1. p(2×2)-O on Ir(111) at a quarter monolayer in fcc hollows, band of the skeletal bend at C bonded to three C and Ru (the 2nd highest in wavenumber of 4 such; one mode per cell) at the reacting site after the step Ru(EtCp)2 → C14H17Ru* + H* (Ru(EtCp)2 dissociates at a C-H bond of an ethyl's CH3), 1.0 nm² cell: r2SCAN+rVV10 (remark: the product may have lower forms) participation of the named motion in the band 54 %
2. (101)-oriented alpha-cristobalite SiO$_2$ with 4.9 Q3 Si-OH surface sites per nm², band of the wag of CH2 bonded to C and Zn (mixed with the rock of CH3 bonded to C; one mode per cell) at the reacting site after the step Hf-O-H* + ZnEt2 → Hf-O-ZnEt* + C2H6 (earlier: HfCl4 binds at O-H and loses Cl as HCl, then H2O replaces the grafted group's Cl with OH, releasing HCl (three times)), 1.6 nm² cell: r2SCAN+rVV10 (remark: the product may have lower forms) participation of the named motion in the band 53 %
3. hydroxylated α-Al$_2$O$_3$(0001) surface with 15.3 bridging OH groups per nm², band of the antisymmetric Hf-O stretch of O bonded to two Al and Hf (mixed with the skeletal bend at Al bonded to six O; the higher in wavenumber of 2 such; one mode per cell) at the reacting site after the step O-H* + (O)2HfCl2* → (O)3HfCl* + HCl (earlier: HfCl4 binds at O-H and loses Cl as HCl, then the grafted group loses Cl as HCl to another O-H), 1.4 nm² cell: r2SCAN+rVV10 (remark: the product may have lower forms; less sure, as it couples to atoms that were held) participation of the named motion in the band 45 %
4. GaN(10$\bar{1}$0), clean surface, band of the rock of CH3 bonded to Si (the highest in wavenumber of 3 such; 3 modes per cell) at the reacting site after the step SiMe3(NMe2) → SiMe3* + NMe2*, 1.0 nm² cell: r2SCAN+rVV10 (remark: the product may have lower forms) participation of the named motion in the band 75 %
5. adsorbate-free Si(001)-(2x1), band of the Si-Si stretch of SiH3 bonded to Si (mixed with the motion of the slab's own bonds; one mode per cell) at the reacting site after the step SiH4(g) → SiH3* + H* (at the two atoms of one dimer (bare Si and bare Si)), 2.4 nm² cell: r2SCAN+rVV10 (remark: the product may have lower forms) participation of the named motion in the band 76 %
6. β-Si3N4(0001) with 6.0 NH2 and 6.0 NH per nm², band of the rock of NH2 bonded to Si (the higher in wavenumber of 2 such; 3 modes per cell) at the reacting site after the step N-H* + HfI4 → N-HfI3* + HI, 1.5 nm² cell: r2SCAN+rVV10 (remark: the product may have lower forms) participation of the named motion in the band 58 %
7. hydroxylated monoclinic HfO2(-111), with 2.3 terminal OH and 2.3 bridging OH per nm², band of the skeletal bend at C bonded to two C and N (mixed with the skeletal bend at CH bonded to two C; the 2nd highest in wavenumber of 3 such; one mode per cell) at the reacting site after the step OH* + aniline → NHPh* + H2O, 1.3 nm² cell: r2SCAN+rVV10 (remark: the product may have lower forms) participation of the named motion in the band 35 %
8. clean Mo(110), band of the bend of CH bonded to two C and Mo (mixed with the C-C stretch of CH bonded to two C and Mo; the higher in wavenumber of 2 such; one mode per cell) at the reacting site before the step C5H5* + H* → CpH (earlier: CpH dissociates at a bond to H), 1.1 nm² cell: r2SCAN+rVV10 participation of the named motion in the band 49 %
9. clean Co(0001), band of the skeletal bend at C bonded to two C, Co and N (mixed with the skeletal bend at CH bonded to two C and Co; the 2nd highest in wavenumber of 3 such; one mode per cell) at the reacting site after the step aniline → NHPh* + H* (aniline dissociates at a bond to H), 0.8 nm² cell: r2SCAN+rVV10 (remark: the product may have lower forms) participation of the named motion in the band 26 %